A (110)-cut slab of Ir1 Mn1 Ta1 Ti1 (about 9 Å thick) was studied in r²SCAN (remark: doubtful), where its work function φ equals 4.48 eV.

Within MACE-MPA-0 (machine-learned potential), neutral O at an interstitial site in hexagonal Pd3 Pt3 Zn1 (P6$_3$/m) (28-atom cell, from the pure elements) is found to have a ΔE$_f$ of 0.79 eV.

A neutral Co-site vacancy (site 1 of 2) in rhombohedral Co3 Hf4 Ir1 (R-3m) (32-atom cell) was studied in PBEsol+DMFT, where its largest persistent d-electron local moment in the paramagnet equals 0.800 Bohr magnetons and its largest instantaneous d-shell moment m$_{inst}$ equals 1.565 Bohr magnetons.

Within BEEF-vdW, Al substituting for In in TiAl3-type Pd$_3$In (I4/mmm) (1 in 8) (remark: doubtful: it includes the strain energy of another functional's geometry) is found to have a substitution energy of -0.49 eV.

Within EV93, W substituting for Ta in orthorhombic Cu1 O6 Ta2 (Immm) (1 in 8) is found to have a calculated E$_{LUMO}$ − E$_{HOMO}$ of 0.000 eV.

A neutral La-site vacancy in rhombohedral Cr1 La2 O6 Zn1 (R-3) (40-atom cell, from the pure elements) was studied in r2SCAN+rVV10, where its ΔE$_f$ equals 9.90 eV.

Within r²SCAN, the (010) surface of Sr2AuCu (P21/m) (8.9 Å film) is found to have a mean nearest-neighbour distance of 2.876 Å, a z$_{max}$ − z$_{min}$ of the slab's atomic positions of 6.856 Å and a separation of the closest pair of atoms of 2.555 Å.

Within SOGGA, Ti13Si3 (Pmm2) is found to have a N(E) within ~0.4 eV of E$_F$ of 1.080 states/eV per atom.

Mo substituting for Ta in cubic S4 Ta1 Tl3 (I-43m) (1 in 4) was studied in PBEsol+DMFT, where its largest persistent d-electron local moment in the paramagnet equals 0.880 Bohr magnetons and its largest instantaneous d-shell moment m$_{inst}$ equals 1.842 Bohr magnetons.

Within HSE, Hf substituting for Sc in rhombohedral Al3 Sc2 Zn1 (R-3m) (1 in 8) is found to have a substitution energy of 0.21 eV.

Within r²SCAN, Si substituting for Pt in B20 PtAl (6.25% Si) is found to have a N(E) within ~0.4 eV of E$_F$ of 0.209 states/eV per atom.

Within SevenNet-0 (machine-learned potential), As substituting for Se (site 2 of 9) in a sheet of HfSn4SSe9 (1 in 18) is found to have a substitution energy of 1.27 eV.

Within BLYP, a neutral Zn-site vacancy in orthorhombic Au1 Cu5 Zn2 (Pbam) (32-atom cell) is found to have a N(E) within ~0.4 eV of E$_F$ of 0.281 states/eV per atom.

Si substituting for In in cubic In2 O1 Sc6 (Fm-3m) (1 in 8) was studied in MACE-MPA-0 (machine-learned potential), where its substitution energy equals -0.08 eV.

Within AM05, Ga substituting for Si (site 3 of 5) in Ge2Si5C (P3m1) (1 in 20) is found to have a N(E) within ~0.4 eV of E$_F$ of 0.117 states/eV per atom.

monoclinic Bi2 Cl1 S4 Sc1(010) surface (C2/m) (5.9 Å film) was studied in HSE, where its calculated E$_g$ equals 1.70 eV.

Within PET-OMat-S (machine-learned potential), monoclinic Cd1 In4 Sb4 Se1 (Cm) (remark: doubtful) is found to have a V/N of 35.4 Å³/atom.

trigonal Hf2 S5 Sn1 Te1 (P3m1) was studied in HISS, where its N(E) within ~0.4 eV of E$_F$ equals 0.082 states/eV per atom.

tetragonal In4 Sr1 Y3 (P4/mmm) was studied in r2SCAN+SOC, where its N(E) within ~0.4 eV of E$_F$ equals 0.540 states/eV per atom.

Within HSE, a neutral Mg vacancy (next to 9 Mg and 3 Y) in Mg5Y (R32) (24-atom cell) is found to have a N(E) within ~0.4 eV of E$_F$ of 0.574 states/eV per atom.

Within HSE06+D3, monoclinic Ga2 In1 Se1 Te2 (Cm) is found to have a V/N of 31.1 Å³/atom.

Within HSE, orthorhombic Ge1 Pb2 S1 Sn2 Te4 (Imm2) is found to have a calculated E$_g$ of 0.87 eV.

Within HISS, Fe3Pd4Co (I4/mmm) is found to have a calculated E$_g$ of 0.00 eV.

Within DFT-LDA, a neutral Te-site vacancy (site 1 of 4) in monoclinic Bi1 Te2 (C2/m) (36-atom cell) is found to have a calculated largest gap near E$_F$ of 0.300 eV and a calculated E$_{LUMO}$ − E$_{HOMO}$ of 0.300 eV.